{"formula": "C at the Mo(110)/β-Si3N4(0001) coincidence interface", "case": "one impurity atom per 1.05 nm², near-coincidence match of 15:2 surface cells, in-plane rotation 19.5°, misfit accommodated by straining Si3N4 3.6% and 1.5%", "xc": "RPBE", "remark": "the same calculation in r2SCAN missed its lab check; an idealized interface, with no sites tried inside the Si3N4; a lower structure may exist; the fracture surfaces are metastable", "Δ(2γ_int) per solute atom in the Rice-Wang model, solute on the Mo fracture surface (negative = embrittling) [eV]": 0.12}
{"formula": "Ru on a Ni site at the Σ5 (210)[001] symmetric tilt grain boundary of CaF2-type NiSi2", "case": "solute concentration at the boundary of 1 atom/1.30 nm²", "xc": "DFT-r2SCAN", "remark": "not checked against measurements; the cut leaves faces that lie above the crystal's plain ones", "Rice-Wang ΔW_sep per solute, most favorable free-surface site on either side of the fracture (< 0 embrittling) [eV]": 0.76, "work of separation with solute minus that without, per area (solute at the most stable site of either fracture surface) [J/m^2]": 0.09, "energy to transfer the solute from a substitutional site in bulk NiSi2 to its most stable site on either fracture surface [eV]": 0.43}
{"formula": "Mg at the coincidence interface of Cu(001) with TiN(001)", "case": "one solute atom per 0.83 nm², matched at 13:9 surface cells, rotated by 33.7°, TiN strained by 1.5% and 1.5%", "xc": "DFT-PBEsol", "remark": "the same calculation in r2SCAN missed its lab check; an idealized interface, with no sites tried inside the TiN", "Δ(2γ_int) per solute atom in the Rice-Wang model, solute on the Cu fracture surface (negative = embrittling) [eV]": -0.23}
{"formula": "Re solute at the Σ3 (111)[1-10] STGB in fcc Cu", "case": "solute concentration at the boundary of 1 atom/0.66 nm²", "xc": "DFT-r2SCAN", "remark": "only its sign was checked against measurements", "Rice-Wang ΔW_sep per solute, most favorable free-surface site on either side of the fracture (< 0 embrittling) [eV]": 0.09, "work of separation with solute minus that without, per area (solute at the most stable site of either fracture surface) [J/m^2]": 0.02}
{"formula": "titanium substituting for nickel at the coincidence interface of NiAl(110) with body-centered cubic tantalum (110)", "case": "areal solute density 1/0.70 nm⁻², commensurate 2:3 surface cells, θ = 0°, ε(Ta) = 0.1%, 0.1%", "xc": "DFT-r2SCAN", "remark": "this method missed its lab check; an idealized interface, with no sites tried inside the Ta; the conductor would break within itself first", "Rice-Wang ΔW_sep per solute, solute retained on the cleaved NiAl surface (< 0 embrittling) [eV]": -0.06, "change in work of separation per unit area, solute on the NiAl fracture surface [J/m^2]": -0.01}
{"formula": "Pd at the Σ11 (332)[1-10] symmetric tilt grain boundary in bcc Mo", "case": "one solute atom per 0.93 nm²", "xc": "DFT-r2SCAN", "remark": "only its sign was checked against measurements", "Rice-Wang ΔW_sep per solute, most favorable free-surface site on either side of the fracture (< 0 embrittling) [eV]": -0.28, "work of separation with solute minus that without, per area (solute at the most stable site of either fracture surface) [J/m^2]": -0.05}
{"formula": "Cu segregated at the Σ5 (310)[001] symmetric tilt grain boundary in bcc Ta", "case": "solute concentration at the boundary of 1 atom/1.04 nm²", "xc": "RPBE", "remark": "only its sign in r2SCAN was checked against measurements; the cut leaves faces that lie above the crystal's plain ones", "Rice-Wang ΔW_sep per solute, most favorable free-surface site on either side of the fracture (< 0 embrittling) [eV]": -0.56}
{"formula": "Mg at the (10-13)[1-210] symmetric tilt grain boundary of hcp Ru", "case": "solute concentration at the boundary of 1 atom/0.67 nm²", "xc": "DFT-r2SCAN", "remark": "only its sign was checked against measurements; the host has moments that may be an artifact", "Rice-Wang ΔW_sep per solute, most favorable free-surface site on either side of the fracture (< 0 embrittling) [eV]": -1.48, "work of separation with solute minus that without, per area (solute at the most stable site of either fracture surface) [J/m^2]": -0.36}